Computed values

Rh (space group Fm-3m), pair of substitutional aluminum atoms on the Rh sublattice, 108-site supercell, 4.66 Å apart, on lattice sites 4.66 Å apart, sharing 2 host neighbours
functional: r2SCAN
remark: this method missed its lab check on indium's pairs in Cu and Ag
binding energy (positive if they attract): -0.037 eV

one Hf atom on free-standing graphene with a V_1 defect (single C vacancy)
functional: RPBE on r2SCAN+rVV10 geometries
remark: the same calculation in r2SCAN+rVV10 missed its lab check
binding energy (at its deepest site, against the free atom, positive if bound): 7.91 eV
energy relative to the free atom (at the transition state for passing through): -2.97 eV
energy relative to an adatom on the pristine sheet (at its deepest site): -7.03 eV
energy relative to an adatom on the pristine sheet (at the transition state for passing through): -2.08 eV

single Fe atom adsorbed on a free-standing 1H-MoS2 monolayer containing one substitutional Re at one Mo site
functional: r2SCAN+rVV10
remark: this method missed its lab check
binding energy (at its deepest site, against the free atom, positive if bound): 2.35 eV
energy relative to the free atom (at the transition state for passing through): -0.45 eV
energy relative to bulk Fe (at its deepest site): 2.54 eV
energy relative to bulk Fe (at the transition state for passing through): 4.44 eV
energy relative to an adatom on the pristine sheet (at its deepest site): -0.27 eV
energy relative to an adatom on the pristine sheet (at the transition state for passing through): 1.63 eV

lone iron atom on a free-standing one-layer 1H-TaS2 membrane with one missing S atom in the top face
functional: r2SCAN+rVV10 on rev-vdW-DF2 geometries
remark: this method missed its lab check; noisy, as this method makes the sheet falsely magnetic
binding energy (at its deepest site, against the free atom, positive if bound): 3.91 eV
energy relative to the free atom (at the transition state for passing through): -1.80 eV
energy relative to an adatom on the pristine sheet (at its deepest site): 0.05 eV
energy relative to an adatom on the pristine sheet (at the transition state for passing through): 2.16 eV

Cu (space group Fm-3m), substitutional Cl-F pair (both on Cu sites), 108-site supercell, 2.83 Å apart, on lattice sites 3.57 Å apart, sharing 4 host neighbours
functional: PBEsol on rescaled r2SCAN geometries
remark: the same calculation in r2SCAN missed its lab check on indium's pairs in Cu and Ag
binding energy (positive if they attract): 0.336 eV

single Au adatom on a free-standing h-BN monolayer containing a divacancy
functional: RPBE on r2SCAN+rVV10 geometries
remark: the same calculation in r2SCAN+rVV10 missed its lab check
binding energy (at its deepest site, against the free atom, positive if bound): 4.51 eV
energy relative to the free atom (at the transition state for passing through): -4.29 eV
energy relative to an adatom on the pristine sheet (at its deepest site): -4.70 eV
energy relative to an adatom on the pristine sheet (at the transition state for passing through): -4.48 eV

Co (space group Fm-3m), pair of substitutional manganese atoms on the Co sublattice, 108-site supercell
functional: PBEsol on rescaled r2SCAN geometries
remark: the same calculation in r2SCAN missed its lab check on indium's pairs in Cu and Ag
binding energy (of the most stable configuration found, positive if they attract): -0.001 eV

atomic sulfur (one atom) on free-standing single-layer graphene with one V_C defect
functional: r2SCAN+rVV10
remark: barely checked against measurements
binding energy (at its deepest site, against the free atom, positive if bound): 7.13 eV

isolated K atom on suspended pristine graphene
functional: HSE06+rVV10 on r2SCAN+rVV10 geometries
remark: the same calculation in r2SCAN+rVV10 missed its lab check
binding energy (at its deepest site, against the free atom, positive if bound): 1.33 eV
energy relative to the free atom (at the transition state for passing through): 15.57 eV

Al (space group Fm-3m), W-O pair (W on Al's site and interstitial O), 108-site supercell, 4.31 Å apart, sharing 1 host neighbour, O beside 4 Al
functional: RPBE on rescaled r2SCAN geometries
remark: not checked against measurements; takes r2SCAN's k-mesh correction, which is too large for this functional; may not be converged with the k-mesh
binding energy (positive if they attract): 0.085 eV

one Sn atom on free-standing pristine monolayer GaSe
functional: RPBE on r2SCAN+rVV10 geometries
remark: the same calculation in r2SCAN+rVV10 missed its lab check
binding energy (at its deepest site, against the free atom, positive if bound): 0.41 eV

CuAl2 (space group I4/mcm), C-H pair (interstitial C and interstitial H), θ phase structure, 96-site supercell, 4.55 Å apart, sharing no host neighbours, C beside 4 Al, H beside 2 Al
functional: RPBE on rescaled r2SCAN geometries
remark: not checked against measurements
binding energy (positive if they attract): 0.029 eV

Nb single atom + V_Se(top) + V_Se(bottom), same column, in free-standing 1H-WSe2 monolayer
functional: HSE06+rVV10 on r2SCAN+rVV10 geometries
remark: the same calculation in r2SCAN+rVV10 missed its lab check
binding energy (at its deepest site, against the free atom, positive if bound): 5.26 eV
energy relative to the free atom (at the transition state for passing through): -3.29 eV
energy relative to an adatom on the pristine sheet (at its deepest site): -3.50 eV
energy relative to an adatom on the pristine sheet (at the transition state for passing through): -1.52 eV

one Mg atom on free-standing monolayer 1H-WSe2 with two Se vacancies, one in each face and as close as they can be
functional: RPBE on r2SCAN+rVV10 geometries
remark: the same calculation in r2SCAN+rVV10 missed its lab check
binding energy (at its deepest site, against the free atom, positive if bound): 0.29 eV
energy relative to the free atom (at the transition state for passing through): 2.54 eV
energy relative to an adatom on the pristine sheet (at its deepest site): -0.34 eV
energy relative to an adatom on the pristine sheet (at the transition state for passing through): 2.49 eV

lone rhodium adatom on suspended monolayer 1H-MoS2 with one Mo vacancy and its entire first S coordination shell of six atoms also vacant
functional: r2SCAN+rVV10
remark: this method missed its lab check; includes a lasting relaxation of the sheet; the empty opening is metastable
binding energy (at its deepest site, against the free atom, positive if bound): 7.21 eV
energy relative to bulk Rh (at its deepest site): -1.42 eV
energy relative to an adatom on the pristine sheet (at its deepest site): -4.22 eV

one zirconium atom on a free-standing graphene sheet with a four-atom vacancy (a carbon atom and its three bonded neighbours removed)
functional: r2SCAN+rVV10
remark: this method missed its lab check
binding energy (at its deepest site, against the free atom, positive if bound): 6.97 eV
energy relative to the free atom (at the transition state for passing through): -6.78 eV
energy relative to bulk Zr (at its deepest site): -1.01 eV
energy relative to bulk Zr (at the transition state for passing through): -0.82 eV
energy relative to an adatom on the pristine sheet (at its deepest site): -5.11 eV
energy relative to an adatom on the pristine sheet (at the transition state for passing through): -4.91 eV